B0.9Al0.1O1.5 deposited on Si by r²SCAN (remark: a learned potential made the glass; this method failed its lab check) -> insulator density 1.621 g/cm³, insulator's optical permittivity 1.967